ordered SrS0.5Se0.5 in R-3m
functional: DFT (LDA)
E − E(P4/mmm): -9.27 meV/atom